First-principles data

intermetallic Ni3IrCo4 [No. 21] | DFT (PBEsol) (remark: doubtful: it relaxed to a cell whose proportions differ from the given one's by over 8%) | energy of mixing from IrCo and NiCo in the I41/amd structure: 18.43 meV/atom | Poisson's ratio (Hill average): 0.283 | longitudinal speed of sound in a polycrystal: 5.958 km/s | transverse speed of sound in a polycrystal: 3.275 km/s | elastic Debye temperature: 489.5 K